Calculated properties

O4TiV (Cmmm)
functional: PET-OMat-S (machine-learned potential)
V/N: 11 Å^3/atom

Fe3Li2O8Te (P63mc), +2.25% biaxial strain in the (0001) plane
functional: DFT-PBE
V/N: 11 Å^3/atom